DFT results

| crystal | symmetry | case | functional | remark | result |
|---|---|---|---|---|---|
| CH3CC(a) → CH2CC(a) + H(a) on the Si-terminated (111) face of CoSi2 | - | - | harmonic transition-state theory on r²SCAN+rVV10//rev-vdW-DF2 | the same calculation in rev-vdW-DF2 missed its lab check on barriers | log10 of the forward rate coefficient in s⁻¹ at 200 °C -3.7; log10 of the forward rate coefficient in s⁻¹ at 300 °C -0.9; log10 of the forward rate coefficient in s⁻¹ at 400 °C 1.1; base-10 logarithm of the per-site reverse rate constant in s⁻¹ at 300 °C and unit coverages 0.7 |
| amorphous ZrO2 | - | reaction Zr-O + H2O → Zr-OH + H-O of one molecule with one Zr-O bond, at one 1.96 Å bond picked for a low product, with the attacked Zr bonded to 6 O, and the leaving O to 2 Zr at an angle of 146° to the bond, in the product | r²SCAN+rVV10 | a learned potential made the glass; other bonds change too; the attacked bond doesn't fully break | Zr···O separation of the attacked centre and the leaving atom 2.40 Å; d(Zr–O) between the attacked atom and the O from the molecule 2.17 Å; distance between the attacking molecule's oxygen and the transferring hydrogen 2.65 Å; O(leaving)–H(transferred) distance 0.99 Å |
| (101)-oriented α-cristobalite SiO2 with 4.9 × 10¹⁴ surface F atoms/cm² | - | surface Si atom (bonded to F and 3 O, and to N of the adsorbate; 1.2 Å below the adsorbate-free surface's top heavy atom) beside intact adsorbed HNMe2, at a coverage of 0.61/nm² | HSE06 ΔSCF on r²SCAN+rVV10 geometries | its lab check passed, but had no case like this | Si 2p3/2 binding energy (referenced to the vacuum level of the adsorbate-free surface, calibrated to one measured line) 109.75 eV; ΔBE(Si 2p3/2) vs. the substrate peak -0.09 eV |
| free-standing GaS monolayer with Cu at the Ga site | - | - | DFT-HSE06 | a lower bound, as the guest's own compounds aren't counted; not checked against measurements | formation energy in charge state 0, Ga-rich conditions, with Cu in equilibrium with fcc Cu 1.84 eV; formation energy in charge state 0, S-rich conditions, with Cu in equilibrium with fcc Cu 0.29 eV |
| Ta 3-atom cluster supported on TiN(111) with a complete O layer occupying the next layer of N sites | - | lowest-energy structure lying parallel to the surface | r²SCAN+rVV10 | an idealized termination | shortest Ta-Ta distance in the cluster 2.51 Å; shortest interatomic distance to O in the surface 1.95 Å; cluster net charge from Bader analysis 2.04 e; ms of the cluster (Hirshfeld, net) 1.8 Bohr magnetons; cluster–support adhesion energy, E_adh (gas-phase cluster fixed in the adsorbed geometry as reference, positive for binding) 7.41 eV |
| a-TiO2 with an OH site density of 4.1 sites/nm² | - | reaction Mo(MeCp)(CO)2(NO) → Mo(MeCp)(CO)(NO)* + CO (Mo(MeCp)(CO)2(NO) = dicarbonyl(methylcyclopentadienyl)(nitrosyl)molybdenum), 1.46 nm² surface unit cell, gas-phase pressure of 10 Pa | transition-state theory on optB88-vdW//r²SCAN+rVV10 | r2SCAN+rVV10 missed its lab check on sticking probabilities; one patch of a glass that a learned potential made; with estimated vibrations | decadic logarithm of the rate coefficient in s⁻¹ for reaction out of the adsorbed state at 250 °C -1.6 |
| CH4(a) → CH3(a) + H(a) on the Ru(0001) facet | - | - | harmonic transition-state theory on r²SCAN+rVV10//rev-vdW-DF2 | the same calculation in rev-vdW-DF2 missed its lab check on barriers | log10 of the forward rate coefficient in s⁻¹ at 200 °C 6.1; log10 of the forward rate coefficient in s⁻¹ at 300 °C 6.9; log10 of the forward rate coefficient in s⁻¹ at 400 °C 7.6; base-10 logarithm of the per-site reverse rate constant in s⁻¹ at 300 °C and unit coverages 3.1; log10 of the reaction probability per gas-surface collision at 300 °C -4.0 |
| Cu2O(100) with 5.6 bridging OH/nm² (model of native copper oxide) | - | reaction O-H* + AlMe2(OiPr) → O-AlMe(OiPr)* + CH4 (AlMe2(OiPr) = isopropoxodimethylaluminium), 1.43 nm² surface unit cell, gas-phase pressure of 10 Pa | transition-state theory on r²SCAN+rVV10 | this method missed its lab check on sticking probabilities; includes a rearrangement of the surface; with estimated vibrations | log10 of the prefactor of the reaction from the adsorbed state in s⁻¹ at 250 °C 13.2; decadic logarithm of the rate coefficient in s⁻¹ for reaction out of the adsorbed state at 250 °C 6.8 |
| O-site vacancy in 5:1 Ga:Zn amorphous oxide (cation atomic ratio) | - | simulation cell of 174 atoms, sample ID 5 | DD-PBE0 | a learned potential made the glass; not checked against measurements | thermodynamic (+2/0) level measured downwards from the conduction band minimum, with the site optimized separately for each charge state 0.93 eV |
| β-Si3N4 | P63/m | chromium atom occupying a silicon lattice site (Cr_Si), charge 0, spin 1, about Cs symmetry, nucleus: Si with 4 N at 1.71 to 1.74 Å, 2.94 Å from the atom with the most spin, mean of 4 alike | DD-PBE0 on HSE06 geometries | the isotropic part lacks core polarization | isotropic part of the ²⁹Si hyperfine tensor -8.08 MHz; anisotropic ²⁹Si hyperfine constant b (A∥ = a + 2b) -0.88 MHz |
| Al2Ba3Ge2 | Immm | r2SCAN-optimized geometry with lattice parameters a < b < c | DFT-PBEsol | - | ρλ along the a axis at constant λ 21.3 ×10⁻¹⁶ Ω m²; (ρ₀λ)_b, constant mean free path 45.3 ×10⁻¹⁶ Ω m²; ρ₀λ product along c (constant mean free path approximation) 422 ×10⁻¹⁶ Ω m²; ratio λ/⟨σ⟩ of mean free path to direction-averaged conductivity (constant λ) 42.0 ×10⁻¹⁶ Ω m² |
| CaSb2 | P21/m | r2SCAN cell and atomic positions, with c > a > b | LAK | without dispersion, so weakly bound layers or chains may lie too far apart | ratio λ/⟨σ⟩ of mean free path to direction-averaged conductivity (constant λ) 77.0 ×10⁻¹⁶ Ω m² |
| CH3C adsorbed on Ir(111) | - | - | rev-vdW-DF2 | - | Bader charge on the adsorbate (net) -0.21 e; adsorbate-induced work function change, one adsorbate per 1.03 nm² -0.47 eV; ω_max of the adsorbate (harmonic) 2992 cm⁻¹ |
| interstitial O in amorphous In-Ga oxide (In:Ga = 3:1) | - | at a site where it rests at charge 0 as a peroxide ion, with O bonded to Ga at 1.90 Å, In at 2.24 Å, In at 2.45 Å, and O bonded to In at 2.18 Å, In at 2.28 Å | DFT-r2SCAN | a learned potential made the glass; not checked against measurements, and a related check on crystals missed; a single hole may be bound too weakly; one site in one model | (0/−1) level's depth below the conduction band minimum 0.12 eV; (−1/−2) level's depth below the conduction band minimum 0.84 eV; (0/−1) level relative to the valence band maximum 1.16 eV; (−1/−2) level relative to the valence band maximum 0.44 eV |
| diamond cubic Si | Fd-3m | interstitial carbon atom (C_i), charge +1, spin 1/2, about C2v symmetry, nucleus: C with 3 Si at 1.77 to 1.85 Å, part of the defect and with the most spin | r²SCAN on HSE06 geometries | in a test radical the isotropic part was over 25% off the all-electron value | A_iso(¹³C) 100 MHz; dipolar ¹³C hyperfine coupling constant T (A∥ = a_iso + 2T) 49.5 MHz |
| polar orthorhombic (Pca21) Hf0.5Zr0.5O2 with Ge on 6.25% of the cation sites | - | stress-free, one quasi-random Hf15Zr15Ge2O64 cell, uniform polarization reversal through the tetragonal structure | DFT-PBEsol | not checked against measurements | polarisation switching barrier 30.7 meV per formula unit; reaction energy of polarization switching, E_final − E_initial, without dopant rearrangement 8.7 meV per formula unit; c-axis spontaneous polarization, half the polarization change on switching 46.1 μC cm⁻² |
| the gas-phase ion-pair formation e⁻ + InMe(PH3) → InMe⁻ + PH3⁺ + e⁻ | - | - | ωB97M-V//ωB97X-D3(BJ) | not checked against measurements | thermodynamic threshold energy at 0 K 9.87 eV |
| gas-phase dissociative electron attachment e⁻ + Ga(OMe)2 → Ga(OMe) + OCH3⁻ | - | - | B2GP-PLYP-D3(BJ)//ωB97X-D3(BJ) | not checked against measurements | thermodynamic threshold energy at 0 K 0.07 eV |
| SiH3F(a) → SiH2F(a) + H(a) on the Mo(111) facet | - | - | r²SCAN+rVV10//rev-vdW-DF2 | the same calculation in rev-vdW-DF2 missed its lab check; it probably has a faster way to split | energy barrier for the surface reaction from the adsorbed initial state 0.03 eV; transition-state energy referenced to the vapour-phase reactant -1.70 eV |
| amorphous oxide with a metal composition of In:Ga:Zn = 3:1:1 | - | In atom (bonded to 5 O; to 6 O without the defect; 3.02 Å from the defect) at interstitial H (charge -1; as H on metal; nearest metals In at 1.8 Å, In at 2.2 Å, Ga at 2.9 Å, In at 3.0 Å and Zn at 3.7 Å) | DFT-r2SCAN | not checked against measurements; a learned potential made the glass; usually not the lowest form at this charge; includes a lasting rearrangement of the glass; without the cell's charged background, about 0.2 eV higher per unit of positive charge; with the core hole its sign may differ | initial-state In 1s core-level shift (CLS) from the mean In binding energy in the defect-free film 0.19 eV; ΔEB(In 1s, initial state) with respect to the same site in the defect-free cell -0.03 eV |
| gaseous GaCl3(CO)⁻ | - | doublet, anion of: carbonyltrichlorogallium | ωB97X-D3(BJ) | - | zero-point vibrational energy 0.273 eV; min. harmonic vib. freq. 53 cm⁻¹; highest vibrational frequency in the harmonic approximation 1900 cm⁻¹ |
| 4H-SiC | P63mc | F on C's site next to a vacancy of C, 4H polytype, charge 0, spin 1/2, on the quasi-cubic site of C and the quasi-cubic site of C, about C1 symmetry, nucleus: Si with 3 C at 1.83 to 1.86 Å, with the most spin | PBEsol on HSE06 geometries | the isotropic part lacks core polarization | isotropic part of the ²⁹Si hyperfine tensor -241 MHz; anisotropic ²⁹Si hyperfine constant b (A∥ = a + 2b) -52.0 MHz |
| Sc(CH3CH(CH2)CH3)Br2 surface species on the Al/Sc-terminated (111) facet of Al3Sc | - | - | rev-vdW-DF2 | - | Bader charge on the adsorbate (net) -0.48 e; adsorbate-induced work function change, one adsorbate per 1.16 nm² -0.18 eV; ω_max of the adsorbate (harmonic) 3012 cm⁻¹ |
| Ti(0001) bearing 3.4 terrace F per nm² | - | etch step *TiF2 + *F → TiF3(g) (the Ti is an adatom, and takes F from the terrace), A = 1.19 nm² per surface cell | RPBE//r²SCAN+rVV10 | not checked against measurements; a higher saddle may lie on the way; its electronic state is in doubt; r2SCAN+rVV10's magnetism here may be an artefact; the open-shell product is less sure; the saddle may be that of another motion | Ea,overall (largest rise from any state to a later one, incl. desorption) 2.69 eV |
| SiF2I2* dissociation into SiF2I* and I* on the Si-terminated C49-TiSi2(021) surface (a < c < b) | - | - | harmonic transition-state theory on r²SCAN+rVV10//rev-vdW-DF2 | the same calculation in rev-vdW-DF2 missed its lab check on barriers; a pose with a barely broken bond is lower | base-10 logarithm of the per-site reverse rate constant in s⁻¹ at 300 °C and unit coverages -3.1 |
| elementary step Al(N(CH3)2)3Br* → Al(N(CH3)2)3* + Br* over the Al-terminated (110) surface of γ-TiAl | - | - | RPBE//rev-vdW-DF2 | this method puts whole depositions too far uphill | reaction energy for separately adsorbed reactants and products -0.18 eV |
| interstitial O near the interface of amorphous Al2O3 on amorphous InGaZnO4 | - | 5.3 Å into the amorphous InGaZnO4 from interface 2, bonded to 1 Ga + 1 O + 1 Zn at charge +2, bonded to 1 Ga + 2 In at charge -2 | HISS | one site in one model; the defect moves or rebonds away from this site; its depth differs with its charge; the same calculation in HSE06 missed its lab check | effective correlation energy U (negative for negative-U behavior), charge state +1 0.31 eV |
| substitutional Ge at a site 3.1 Å below the W(100) surface | - | - | rev-vdW-DF2 | this method missed its lab check on pure metals | E_sub (Ge replacing W, solid Ge and W as references) 1.03 eV; segregation energy ΔE_seg referenced to a like site 4.6 Å beneath the surface (negative values favour this site) -0.47 eV |
| gaseous SiF2(SMe) | - | name: difluoro(methanethiolato)silicon | binary-encounter-Bethe (BEB) theory on Hartree-Fock orbitals with an ωB97M-V threshold | not checked against measurements | total electron ionization cross section at 10 eV 0.151 Å²; total electron ionization cross section at 12 eV 0.566 Å²; total electron ionization cross section at 15 eV 1.46 Å²; total electron ionization cross section at 20 eV 3.31 Å²; total electron ionization cross section at 30 eV 6.60 Å²; total electron ionization cross section at 50 eV 9.51 Å² |
| gas-phase dissociation tBuBr → CH3CBrCH3 + CH3 | - | parent molecule: tert-butyl bromide | CCSD(T)//ωB97X-D3(BJ) | not checked against measurements | BDE(0 K) 3.75 eV |
| C-type La2O3 | - | bismuth atom occupying a lanthanum lattice site (Bi_La), Wyckoff 8a site, 6-fold coordinated by O, mean neighbour distance 2.45 Å | r²SCAN with HSE06 band edges | spin-orbit coupling matters here, and is left out; r2SCAN misplaces the host's 4f levels; the host's gap may be too narrow | (+2/0) level relative to the valence band maximum 1.57 eV; (+2/0) level's depth below the conduction band minimum 3.35 eV; (0/−2) level relative to the valence band maximum 3.90 eV; (0/−2) level's depth below the conduction band minimum 1.02 eV |
| perovskite SrTiO3 with 1 Ba for Sr in 4 formula units | - | (111) film clamped to the lattice of SrRuO3, space group Pm, pseudocubic axes a ≤ b ≤ c, single domain at 0 K and fixed strain | r²SCAN+rVV10 with PBEsol's Born charges and ε∞ | this method missed its lab check; functionals disagree over twofold along one direction; functionals disagree on how polar it is; for one orientation of the dopants; the cell is polar, so this may be a frozen ferroelectric's response; omits the quantum motion that keeps real SrTiO3 non-polar | ⟨εs⟩ 220; out-of-plane static dielectric constant 137; static relative permittivity along the a axis 281; static κ along the b axis 190; static k value in the c direction 190 |